Simulation summary

DFT-r2SCAN gives MgLa2HfO6 (space group R3, #146) (remark: doubtful; without LO-TO splitting) a top zone-centre optical mode of 718 1/cm.